Task: estimate the r²SCAN+rVV10 with HSE06 band edges result for the P2_1/c La2Si2O7(011)/Pm-3m LaAlO3(110) heterojunction.
Answer: band offset VBM(La2Si2O7) − VBM(LaAlO3) -0.93 eV and band offset CBM(La2Si2O7) − CBM(LaAlO3) 1.15 eV

Task: estimate the r²SCAN+rVV10 result for I4/m Ti5Te4(100) on I-43d Sc4C3(110).
Answer: shortest interatomic distance across the interface 1.90 Å

Q: What does r2SCAN give for the a-HfO2–ReZr interface (remark: a learned potential made the glass; this method failed a lab check: effective work function on HfO₂)?
A: The effective work function (EWF) is 3.549 eV.

Task: estimate the HSE06 result for Sb in place of P at the interface of In0.5Al0.5P on In0.5Ga0.5P(001) (1.55×10¹⁴ per cm²).
Answer: site energy when replacing phosphorus in the interior of In0.5Ga0.5P, with the main interface site taken as zero 0.00 eV, E(P site, In0.5Ga0.5P atomic layer 3) − E(main interface site) 0.00 eV, impurity energy on the P sublattice in the first atomic plane of In0.5Ga0.5P, referenced to the principal interfacial site 0.09 eV and site energy when replacing phosphorus in the interior of In0.5Al0.5P, with the main interface site taken as zero 0.17 eV

Task: estimate the r²SCAN with HSE06 band edges result for an AuCu3/Ga2AsP(110) Schottky contact (remark: this method failed its lab check).
Answer: n-type Schottky barrier height 1.16 eV and p-type Schottky barrier height 0.65 eV

Q: What does HSE06+SOC give for the interface of Ge with AlxGa1−xAs (x = 0.0625), coherently strained to (110)-oriented Ge?
A: The band offset VBM(Ge) − VBM(Al0.0625Ga0.9375As) is 0.627 eV, the calculated band gap E_g of Ge is 0.716 eV and the calculated band gap E_g of Al0.0625Ga0.9375As is 1.378 eV.

Task: estimate the r²SCAN+rVV10 result for NiAl(110)/1L GeSe (remark: the sheet didn't stay whole).
Answer: unrelaxed W_sep 1.959 J/m², interlayer spacing at the contact 2.435 Å, WF of the contact 4.900 eV and change in E_vac after adding the 2D layer -0.104 eV

Task: estimate the r²SCAN with HSE06 band edges result for a CaGe/AlGaN2(0001) Schottky contact (remark: this method failed its lab check).
Answer: n-type Schottky barrier height 1.14 eV and p-type Schottky barrier height 3.05 eV

Q: What does r²SCAN+rVV10 give for Pm-3m RuAl(100) on Fm-3m PbPo(100) (remark: this method failed a lab check: work of separation)?
A: The ideal work of separation (W_sep) is 2.95 J/m².

Task: estimate the r²SCAN+rVV10 with dielectric-dependent hybrid r²SCAN band edges result for the F-43m CuBr(110)/F-43m AlAs(110) heterojunction (remark: not checked against measurements).
Answer: band offset VBM(CuBr) − VBM(AlAs) -0.49 eV and band offset CBM(CuBr) − CBM(AlAs) -0.06 eV

Q: What does r²SCAN+rVV10 with HSE06 band edges give for the I-42d ZnSnAs2(110)/P-4m2 AlInP2(100) [zincblende (110)] heterojunction (remark: not checked against measurements)?
A: The band offset VBM(ZnSnAs2) − VBM(AlInP2) is 0.79 eV and the band offset CBM(ZnSnAs2) − CBM(AlInP2) is -0.75 eV.

Q: What does r²SCAN+rVV10 give for Pmmn Cu3Al(100) on Pm-3m NdZn(111)?
A: The ideal work of separation (W_sep) is 2.48 J/m², the shortest interatomic distance across the interface is 2.45 Å and the junction contact potential is 1.16 eV.

Q: What does HSE06 give for Si→S substitution at the PtSi(001)/Si(001) junction interface (0.84×10¹⁴ per cm²) (remark: another sort of site lies lower; the reference site may not be converged; an idealized interface; the same calculation in r2SCAN failed its lab check)?
A: The energy of segregation from the silicon interior to the interface is -2.20 eV, the interface segregation energy with respect to a bulk-like site in PtSi is -2.93 eV and the ΔE for impurity transfer (bulk Si → bulk PtSi) is 0.73 eV.

Q: What does r²SCAN+rVV10 with HSE06 band edges give for Pnnm OsSb2(110) on F-43m AlSb(110)?
A: The band offset VBM(OsSb2) − VBM(AlSb) is -0.29 eV and the band offset CBM(OsSb2) − CBM(AlSb) is -0.96 eV.

Q: What does r²SCAN+rVV10 with HSE06 band edges give for the F-43m GaAs(110)/Pnma SrTa2O6(100) heterojunction?
A: The band offset VBM(GaAs) − VBM(SrTa2O6) is 4.40 eV and the band offset CBM(GaAs) − CBM(SrTa2O6) is 0.91 eV.

Task: estimate the r2SCAN result for Si in place of Ga at the interface of InAs on GaSb(001) (1.33×10¹⁴ per cm²).
Answer: site energy when replacing gallium in the interior of GaSb, with the main interface site taken as zero 0.04 eV, energy on the Ga site in the eighth atomic layer of GaSb relative to the main interface site 0.04 eV, relative energy E_rel at the gallium site in the 4th atomic plane of GaSb (main interface site as reference) 0.03 eV and E(Ga site, 2nd GaSb atomic layer) − E(main interface site) 0.00 eV

Q: What does HSE06+SOC give for the interface of GaAs1−xPx (x = 0.625) with AlP, coherently strained to (001)-oriented GaP?
A: The band offset CBM(AlP) − CBM(GaAs0.375P0.625) is -0.602 eV, the band offset VBM(GaAs0.375P0.625) − VBM(AlP) is 0.916 eV, the calculated band gap E_g of GaAs0.375P0.625 is 1.890 eV and the calculated band gap E_g of AlP is 2.204 eV.

Task: estimate the r²SCAN+rVV10 with HSE06 band edges result for 1L-PtSeTe/1L-SnS (remark: this method failed a lab check: barrier for holes).
Answer: band offset VBM(SnS) − VBM(PtSeTe) -0.329 eV

Task: estimate the r²SCAN+rVV10 result for P6_3/mmc V2AlC(0001) on P-3m1 PtTe2(0001).
Answer: ideal work of separation (W_sep) 2.32 J/m², shortest interatomic distance across the interface 2.56 Å and junction contact potential 0.32 eV

Q: What does r²SCAN+rVV10 give for Cmce Ga(001) on I4/m Ga2Te5(101)?
A: The shortest interatomic distance across the interface is 2.45 Å and the interfacial dipole shift is -0.23 eV.

Q: What does r²SCAN+rVV10 give for the RuAl(110)/OsO2(110) interface (remark: this method failed its lab check)?
A: The separation work is 2.71 J/m², the effective work of adhesion min(W_sep, 2γ_metal) is 2.71 J/m² and the θ_c is 90 deg.

Q: What does r2SCAN give for the a-Al2O3–largely disordered HfSr interface, with 2 interfacial O atoms per nm² (remark: a learned potential made the glass; this method failed its lab check)?
A: The effective work function (EWF) is 3.145 eV.

Q: What does r²SCAN with HSE06 band edges give for a LaCu2/InGaAs2(001) Schottky contact (remark: this method failed its lab check)?
A: The n-type Schottky barrier height is -0.21 eV and the p-type Schottky barrier height is 0.73 eV.

Task: estimate the r2SCAN result for crystalline W3Mo on amorphous ZrO2 with 2 O/nm² between them (remark: a learned potential made the glass; this method failed its lab check).
Answer: effective work function (EWF) 3.940 eV